rev-vdW-DF2 run on β-Si3N4(0001) with 6.0 NH2 and 6.0 NH per nm², band of the scissor of CH2 bonded to C and N (mixed with the antisymmetric deformation of CH3 bonded to C; the higher in wavenumber of 2 such; one mode per cell) at the reacting site before the step N-Hf(NH2)(NEtMe)2* + NH3 → N-Hf(NH2)2(NEtMe)* + HNEtMe (earlier: Hf(NEtMe)4 binds at N-H and loses NEtMe as HNEtMe, then NH3 replaces the grafted group's NEtMe with NH2, releasing HNEtMe), 1.5 nm² cell (remark: not checked against measurements) finished: infrared intensity (per cell, field normal to the surface) = 0.2 km/mol
r2SCAN+rVV10 run on fluorinated monoclinic HfO2(-111), with 18.3 F per nm², ligand transfer F* + HBr → Br* + HF, which hands Br to a top Hf atom (originally bonded to 5 F and 3 O), 1.31 nm² cell (remark: the saddle covers only part of the step; the starting site has a lower form; the surface is metastable, as it has a lower form) finished: zero-point correction to the activation barrier (from the adsorbed state) = 0.05 eV, zero-point correction to the transition-state energy (relative to the separated reactants) = 0.10 eV